| formula | symmetry | theory | ΔE$_{f}$ [eV atom⁻¹] |
|---|---|---|---|
| KBaYCl6 | P-31c | PBE | -2.36 |
| MnOF2 | I4/mcm | r²SCAN+U | -2.04 |
| boron orthophosphate | No. 1 | r²SCAN | -2.48 |
| lithium metaplumbate | No. 71 | r²SCAN | -1.58 |
| Cs$_{4}$KMnS$_{4}$ | No. 15 | PBE | -1.00 |
| Li$_{2}$Tl | No. 63 | PBE | -0.24 |
| Ta$_{3}$Be$_{5}$Sn | No. 160 | r²SCAN | -0.16 |
| Cs$_{2}$Li$_{4}$Te$_{3}$ | No. 139 | r²SCAN | -1.22 |